{"compound": "Mg4O8SiSn", "space_group": "C2/m", "method": "PBE", "length of lattice vector a [angstrom]": 10.41, "b-axis lattice constant [angstrom]": 5.971, "cell parameter along the c axis [angstrom]": 6.033, "volumetric mass density [g/cm³]": 4.039, "average nearest-neighbor distance ⟨d_NN⟩ [angstrom]": 1.914, "cell angle beta (conventional cell) [degrees]": 125.3}
{"compound": "BaCrSb2", "space_group": "I4/mmm", "system": "at 4 GPa", "method": "CHGNet 0.3.0 (machine-learned potential)", "cell volume per atom [Å^3/atom]": 27.5}
{"compound": "Hf2VN3", "space_group": "Immm", "system": "spins ferromagnetic", "method": "PBE", "remark": "doubtful: it includes the strain energy of another functional's geometry", "heat of formation [eV/atom]": -1.48}
{"compound": "LaPbTi", "space_group": "P63/mmc", "method": "rev-vdW-DF2", "remark": "doubtful: it includes the strain energy of another functional's geometry", "heat of formation [eV/atom]": -0.16}
{"compound": "Bi2NiAlO6", "space_group": "P4/mmm", "method": "SevenNet-l3i5 (machine-learned potential)", "remark": "without LO-TO splitting", "maximum zone-center phonon frequency (no LO-TO splitting) [cm-1]": 657}
{"compound": "Cu2InO4Sc", "space_group": "P-31m", "system": "-1.5% uniaxial strain along [0001]", "method": "CHGNet 0.3.0+D3(BJ) (machine-learned potential)", "elastic strain energy [meV atom⁻¹]": 2.091, "applied uniaxial stress (σ > 0 for tension) [GPa]": -3.328}
{"compound": "Rb4Au7Sn2", "space_group": "R-3m", "method": "LDA", "average DOS within approximately ±0.4 eV of the Fermi level [states/eV per atom]": 0.260}
{"compound": "Mg2OsH6", "space_group": "Fm-3m", "system": "+2% biaxial strain in the (111) plane, other dimensions held", "method": "SevenNet-0 (machine-learned potential)", "remark": "without LO-TO splitting", "maximum zone-center phonon frequency (no LO-TO splitting) [cm-1]": 2289}
{"compound": "HfSi2Zr", "space_group": "P21/m", "method": "PBEsol", "average DOS within approximately ±0.2 eV of the Fermi level [states/eV per atom]": 0.247}
{"compound": "Au2S4SiZn", "space_group": "I-42m", "system": "at 6 GPa", "method": "PBEsol", "cell volume per atom [Å^3/atom]": 18.8}
{"compound": "C", "space_group": "Fd-3m", "method": "HSE06@PBE", "calculated lowest direct bandgap [eV]": 6.899, "expt.": "smallest direct gap 7.4 eV (diamond, 300 K)"}
{"compound": "AsGaInSb", "space_group": "R3m", "method": "HSE06", "calculated bandgap [eV]": 0.51}